DFT results

We ran r2SCAN on the (0001) facet of hexagonal Mn3Ga (Mn3Ga-terminated, with Mn3Ga beneath) and found that its surface formation energy is 1.39 J/m^2.
We ran r2SCAN on the (10-1) facet of Sr3B2S6 (C2/c) (S-terminated, with Sr beneath) and found that its S surface-atom displacement along the outward normal, referenced to the slab center is 0.06 Å.